{"formula": "Na3YO3", "sg": "Pm-3m", "xc": "DFT (r2SCAN)", "hole mass (harmonic mean over directions) [m_e]": 0.767}